First-principles data

Crystal, Method, Remark, Result
gas-phase reaction Ta(NEt)I3 → Ta(NEt)I2 + I, a collision-limit estimate on ωB97M(2)//PBE0-D3(BJ), not checked against measurements, "maximum possible log10 k∞ at 200 °C, k∞ in s⁻¹ -19.9; maximum possible log10 k∞ at 300 °C, k∞ in s⁻¹ -13.3; maximum possible log10 k∞ at 400 °C, k∞ in s⁻¹ -8.6"
CH3CH2CH2(a) → CH3CHCH2(a) + H(a) on the (110) face of CsCl-prototype RuSi terminated by both Ru and Si, harmonic transition-state theory on r2SCAN+rVV10//rev-vdW-DF2, the same calculation in rev-vdW-DF2 missed its lab check on barriers, "200 °C forward rate constant, log10(k/s⁻¹) 6.1; 300 °C forward rate constant, log10(k/s⁻¹) 7.3; 400 °C forward rate constant, log10(k/s⁻¹) 8.2; log10 of the site-normalized backward rate constant in s⁻¹ at unit coverages, 300 °C 5.7"